Calculated properties

Task: estimate the r2SCAN+rVV10 result for In8MgSe7 (P3m1) (far pair).
Answer: a-axis length 7.994 angstrom, lattice parameter c 16.46 angstrom and shortest Mg···Mg pair distance d<sub>min</sub> 4.623 angstrom

Q: What does DFT-r2SCAN give for Fe replacing Ru (site 2 of 2) in 6H-BaRuO<sub>3</sub> (sublattice concentration 1/6)?
A: The a-axis length is 5.727 angstrom, the lattice parameter c is 14.04 angstrom, the mean dopant-site bond length (CN = 6) is 2.027 angstrom and the change in average atomic volume is 0.698 %.

Task: estimate the DFT-r2SCAN result for Y<sub>3</sub>Co<sub>2</sub>Al<sub>9</sub> (C2/m, No. 12).
Answer: a-axis length 10.52 angstrom, unit cell dimension b 12.09 angstrom and lattice parameter c 4.254 angstrom

Q: What does DFT-r2SCAN give for Ru replacing Cu in chalcopyrite CuGaSe<sub>2</sub> (sublattice concentration 1/10)?
A: The a-axis length is 5.623 angstrom, the lattice parameter c is 11.13 angstrom, the mean dopant-site bond length (CN = 4) is 2.489 angstrom and the change in average atomic volume is 0.808 %.

Task: estimate the DFT-r2SCAN result for Ag replacing Ni (site 2 of 6) in Fe<sub>3</sub>Co<sub>2</sub>PtNi<sub>6</sub> (P3m1, No. 156) (16.7% Ag substitution).
Answer: a-axis length 2.587 angstrom, lattice parameter c 25.05 angstrom, mean dopant-site bond length (CN = 12) 2.683 angstrom and change in average atomic volume 5.245 %

Task: estimate the DFT-r2SCAN result for Rh replacing Re in ReSTe (F-43m, No. 216) (sublattice concentration 1/16).
Answer: a-axis length 10.15 angstrom, mean dopant-site bond length (CN = 3) 2.422 angstrom and change in average atomic volume 0.578 %

Q: What does r2SCAN+D3(BJ) give for B replacing Se in beta-GaSe (P6<sub>3</sub>/mmc, No. 194) (sublattice concentration 1/16)?
A: The a-axis length is 3.762 angstrom, the lattice parameter c is 15.79 angstrom, the mean dopant-site bond length (CN = 3) is 2.042 angstrom and the change in average atomic volume is -1.625 %.

Q: What does r2SCAN+rVV10 give for V<sub>2</sub>CrS<sub>4</sub>Se<sub>2</sub> (P3m1, No. 156)?
A: The a-axis length is 3.182 angstrom and the lattice parameter c is 19.09 angstrom.

Task: estimate the DFT-r2SCAN result for Au replacing Pt (4-fold site) in Ca<sub>2</sub>Pt<sub>3</sub>PdAl<sub>4</sub> (P-4m2, No. 115) (sublattice concentration 1/12).
Answer: a-axis length 4.317 angstrom, lattice parameter c 10.10 angstrom, mean dopant-site bond length (CN = 4) 2.557 angstrom and change in average atomic volume 0.568 %

Q: What does DFT-PBEsol give for Co replacing Pd in Fe<sub>3</sub>Pd<sub>4</sub>Ni (C2/m, No. 12) (sublattice concentration 1/16)?
A: The a-axis length is 5.322 angstrom, the unit cell dimension b is 5.323 angstrom, the lattice parameter c is 7.773 angstrom, the mean dopant-site bond length (CN = 12) is 2.581 angstrom and the change in average atomic volume is -1.061 %.

Q: What does DFT-r2SCAN give for La4BiAs2 (P21/m)?
A: The a-axis length is 4.439 angstrom, the unit cell dimension b is 14.58 angstrom and the lattice parameter c is 7.527 angstrom.

Task: estimate the DFT-r2SCAN result for Zn at a substitutional site in hcp Al (sublattice concentration 1/48).
Answer: a-axis length 2.806 angstrom, lattice parameter c 4.690 angstrom, mean dopant-site bond length (CN = 12) 2.819 angstrom and change in average atomic volume -0.141 %

Q: What does DFT-r2SCAN give for Bi replacing Se in MgZnSeTe (R3m, No. 160) (sublattice concentration 1/16)?
A: The a-axis length is 4.302 angstrom, the lattice parameter c is 20.90 angstrom, the mean dopant-site bond length (CN = 4) is 2.798 angstrom and the change in average atomic volume is 1.040 %.

Q: What does DFT-r2SCAN give for Fe substituting for Cr in MoCr4Pt (F-43m) (1 in 16)?
A: The a-axis length is 6.705 angstrom, the mean dopant-site bond length (CN = 6) is 2.381 angstrom and the change in average atomic volume is -0.513 %.

Task: estimate the DFT-r2SCAN result for Pb replacing Ga in Sr<sub>5</sub>Ga<sub>2</sub>Al<sub>3</sub>Sn (P-6m2, No. 187) (sublattice concentration 1/6).
Answer: a-axis length 5.780 angstrom, lattice parameter c 10.80 angstrom, mean dopant-site bond length (CN = 3) 2.907 angstrom and change in average atomic volume 1.286 %

Task: estimate the DFT-r2SCAN result for Ge substituting for Cu in Ba2CuO3 (Immm) (1 in 5).
Answer: a-axis length 3.749 angstrom, unit cell dimension b 4.341 angstrom, lattice parameter c 12.92 angstrom, mean dopant-site bond length (CN = 4) 1.822 angstrom and change in average atomic volume 2.938 %

Q: What does DFT-r2SCAN give for Hf<sub>6</sub>AlN (R-3, No. 148)?
A: The a-axis length is 8.349 angstrom, the lattice parameter c is 7.548 angstrom, the density ρ is 12.16 g/cm³, the mean NN distance is 2.325 angstrom and the minimum nearest-neighbour distance is 2.221 angstrom.

Q: What does DFT-r2SCAN give for Ge substituting for Sn in L12 Ni3Sn (Pm-3m) (1 in 8)?
A: The a-axis length is 3.674 angstrom, the mean dopant-site bond length (CN = 12) is 2.540 angstrom and the change in average atomic volume is -1.490 %.

Task: estimate the DFT-r2SCAN result for La<sub>2</sub>Rh<sub>4</sub>GaAs<sub>3</sub> (C222, No. 21).
Answer: a-axis length 6.016 angstrom, unit cell dimension b 6.018 angstrom and lattice parameter c 10.21 angstrom

Q: What does DFT-r2SCAN give for Ga replacing In (site 3 of 6) in In<sub>6</sub>AsSb<sub>5</sub> (P1, No. 1) (sublattice concentration 1/18)?
A: The a-axis length is 4.562 angstrom, the unit cell dimension b is 9.142 angstrom, the lattice parameter c is 10.23 angstrom, the mean dopant-site bond length (CN = 4) is 2.670 angstrom and the change in average atomic volume is -1.089 %.

Q: What does DFT-r2SCAN give for Mg<sub>4</sub>SnSiO<sub>8</sub> (P3m1, No. 156)?
A: The a-axis length is 6.024 angstrom and the lattice parameter c is 5.016 angstrom.

Task: estimate the DFT-r2SCAN result for B replacing Cu in wurtzite-stannite MgCu<sub>2</sub>SiSe<sub>4</sub> (sublattice concentration 1/8).
Answer: a-axis length 7.836 angstrom, unit cell dimension b 6.998 angstrom, lattice parameter c 6.287 angstrom, mean dopant-site bond length (CN = 4) 2.099 angstrom and change in average atomic volume -2.170 %

Task: estimate the DFT-r2SCAN result for Sc<sub>3</sub>InGa<sub>2</sub>N<sub>6</sub> (Pm, No. 6).
Answer: a-axis length 4.499 angstrom, unit cell dimension b 4.482 angstrom and lattice parameter c 6.934 angstrom

Task: estimate the DFT-r2SCAN result for Zr replacing Sc in Sc<sub>3</sub>RhPt<sub>3</sub> (R-3, No. 148) (3.33% Zr substitution).
Answer: a-axis length 12.23 angstrom, lattice parameter c 5.558 angstrom, mean dopant-site bond length (CN = 8) 2.782 angstrom and change in average atomic volume 0.204 %